Computed values

Formula	System	Theory	Remark	Result
bare Mo(110)	reaction C4H11OSi* → CH3* + C3H8OSi* at a full inhibitor layer of methoxytrimethylsilane (bound by SiMe3(OMe) → SiC4H11O* + ½ H2; 2.6 per nm²), 1.54 nm² cell	optB88-vdW//r2SCAN+rVV10	r2SCAN+rVV10 missed its lab check on layers' densities and losses; a higher saddle may lie on the way; other bonds change too	energy barrier 0.93 eV
bare ruthenium(0001)	reaction Ru(acac)3 → C15H20O6Ru* + H* (by C-H scission; Ru(acac)3 = tris(acetylacetonato)ruthenium), 1.57 nm² periodic slab model	optB88-vdW//r2SCAN+rVV10	not checked against measurements	energy of the adsorbed products relative to the separated reactants, with surface annealing -3.51 eV
amorphous SiO2 with 4.1×10¹⁴ OH/cm²	reaction O-H* + Cu(hfac)2 → O-Cu(hfac)* + Hhfac (Cu(hfac)2 = bis(hexafluoroacetylacetonato)copper), surface cell area 2.90 nm², p = 10 Pa	transition-state theory on r2SCAN+rVV10	this method missed its lab check on sticking probabilities; one patch of a glass that a learned potential made; the slab has a lower form	Arrhenius parameter Ea for the rate constant from the adsorbed state at 250 °C 0.84 eV; log₁₀ of the Arrhenius prefactor for the surface reaction starting from the adsorbed state, in s⁻¹, at 250 °C 11.9; decadic logarithm of the rate coefficient in s⁻¹ for reaction out of the adsorbed state at 250 °C 3.8; base-10 logarithm of the reactive sticking coefficient, 250 °C -2.9
Si0.5Ge0.5(100) with Si-OH and Ge-H on every dimer, zigzagging between the two sides of the row	reaction Ge-H* + MoO2Cl2 → Ge-MoO2Cl* + HCl, 1.22 nm² periodic slab model	r2SCAN+rVV10	not checked against measurements; one random arrangement of the alloy	overall reaction energy, separated reactants to separated products (annealed surface) 0.02 eV
bare tungsten(110)	reaction [C4H9S]* + HfCp2Cl2 → Cl* + [C4H9S]Hf(C5H5)2Cl (HfCp2Cl2 = dichlorobis(cyclopentadienyl)hafnium) at a full inhibitor layer of butanethiol (bound by BuSH → C4H9S* + ½ H2; 6.1 per nm²), surface cell area 1.48 nm², p = 10 Pa	transition-state theory on r2SCAN+rVV10	not checked against measurements; an inhibitor lifts off the surface, over an unknown barrier; from a constrained structure, not a true saddle; the final products' energy is unknown; with estimated vibrations	log₁₀ of the net reaction rate per surface site (s⁻¹) at 150 °C, side reactions ignored -69.1; log₁₀ of the net reaction rate per surface site (s⁻¹) at 250 °C, side reactions ignored -56.3; log₁₀ of the net reaction rate per surface site (s⁻¹) at 350 °C, side reactions ignored -47.5
amorphous MoO3 with 4.1 OH per nm² (a model of molybdenum's native oxide), carrying the product of O-H* + Ru(acac)3 → O-Ru(acac)2* + Hacac	reaction Ru(acac)2* + H2 → RuH(acac)* + Hacac, 1.46 nm² periodic slab model	r2SCAN+rVV10	one patch of a glass that a learned potential made; the precursor's own reaction is doubtful	Bader net atomic charge of the reacting Ru at the saddle point 1.75 e
bare copper(111)	reaction Si(NCO)4 → Si(NCO)3* + NCO*, 0.88 nm² periodic slab model	optB88-vdW//r2SCAN+rVV10	not checked against measurements	reaction energy from the separated reactants to the adsorbed products -0.56 eV
TiN(100) (clean surface)	reaction [C4H10Si]H* + Ru(EtCp)2 → [C4H10Si]Ru(EtCp)* + EtCpH (Ru(EtCp)2 = bis(ethylcyclopentadienyl)ruthenium) at a full inhibitor layer of butylsilane (bound by SiH3(nBu) → SiC4H11* + ½ H2; 5.6 per nm²), less one molecule per cell,, 1.78 nm² periodic slab model	rev-vdW-DF2//r2SCAN+rVV10	not checked against measurements; from a constrained structure, not a true saddle; other bonds change too	saddle-point energy relative to the isolated reactants 5.28 eV; reaction barrier from the adsorbed state 5.84 eV
amorphous HfO2 with 6.7 OH per nm²	reaction [C4H9S]* + GaMe3 → Me* + [C4H9S]GaMe2 (GaMe3 = trimethylgallium) at a full inhibitor layer of butanethiol (bound by BuSH + OH* → C4H9S* + H2O; 3.3 per nm²), 1.19 nm² cell	HSE06-D3(BJ)//r2SCAN+rVV10	not checked against measurements; one patch of a glass that a learned potential made	E(separated products) − E(separated reactants) 0.90 eV
Ru(0001) (clean) vs. a-SiO2 (4.1 F per nm²)	initial uptake of (1-ethyl-1,4-cyclohexadiene)(ethylbenzene)ruthenium with no inhibitor, P_prec = 10 Pa	transition-state theory on rev-vdW-DF2//r2SCAN+rVV10 (no better than guessing on published processes)	this method missed its lab check on sticking probabilities; first steps on ideal surfaces, not a film's selectivity; one patch of a glass that a learned potential made; the slab has a lower form; this approach missed its lab check on selectivity; uptake on Ru(0001) may be too high; uptake on fluorinated SiO2 is rough	lg of the Ru(0001)/fluorinated SiO2 uptake rate ratio at 150 °C 34.0; lg of the Ru(0001)/fluorinated SiO2 uptake rate ratio at 250 °C 27.2; lg of the Ru(0001)/fluorinated SiO2 uptake rate ratio at 350 °C 22.6
NH2/H-terminated Si(100)-(2×1) (one of each per dimer, all NH2 on the same side of the dimer row)	reaction N-H* + Hf(MeCp)2Me(OMe) → N-Hf(MeCp)2Me* + MeOH (Hf(MeCp)2Me(OMe) = methoxo(methyl)bis(methylcyclopentadienyl)hafnium), 1.18 nm² periodic slab model	rev-vdW-DF2//r2SCAN+rVV10	r2SCAN+rVV10 missed its lab check on barriers; a lower path may exist; crowded by its periodic images	reaction barrier from the adsorbed state 1.13 eV
amorphous Al2O3 with 7.2×10¹⁴ OH/cm²	reaction [C6H6N]* + ZnEt2 → Et* + [C6H6N]ZnEt (ZnEt2 = diethylzinc) at a full inhibitor layer of aniline (bound by aniline + OH* → C6H6N* + H2O; 4.5 per nm²), surface cell area 1.11 nm², p = 10 Pa	transition-state theory on ωB97M-V//r2SCAN+rVV10	not checked against measurements; a higher saddle may lie on the way; one patch of a glass that a learned potential made; the slab has a lower form; with estimated vibrations	decadic logarithm of the rate coefficient in s⁻¹ for reaction out of the adsorbed state at 250 °C -10.5
amorphous Si3N4 film surface with NH2 and NH site densities of 4.3 and 4.3 nm⁻², respectively	reaction [C6H5O]* + Ru(EtCp)2 → EtCp* + [C6H5O]Ru(EtCp) (Ru(EtCp)2 = bis(ethylcyclopentadienyl)ruthenium) at a full inhibitor layer of phenol (bound by phenol → C6H5O* + H*; 1.7 per nm²), less one molecule per cell,, 1.16 nm² periodic slab model	HSE06-D3(BJ)//r2SCAN+rVV10	not checked against measurements; from a constrained structure, not a true saddle; its edge-sharing tetrahedra may be unusually reactive; one patch of a glass that a learned potential made; the slab has a lower form	saddle-point energy relative to the isolated reactants 4.50 eV; reaction barrier from the adsorbed state 5.86 eV